Compound & Space group & Case & Functional & Remark & Result & observed \\
\hline
beta-Ge3N4 & P63/m & (0001) surface, 6.2 Å film & GLLB-SC & - & computed electronic band gap 2.74 eV & - \\
Al$_2$GaP$_3$ & P3m1, #156 & lead atom occupying an aluminum lattice site (site 2 of 2), 1 in 8 & PBEsol & doubtful & computed largest energy gap near the Fermi level 0.567 eV & - \\
epsilon-MoO$_3$ & - & nanosheet, 2 layers & vdW-DF-C09 & - & VBM depth below vacuum 8.20 eV & MoO3 (Pnma): ionisation energy = 9.5 eV \\
CaSi & - & (001) film, about 8 Å thick, with Sr for the outermost Ca & PBE & - & computed electronic band gap 0.00 eV & - \\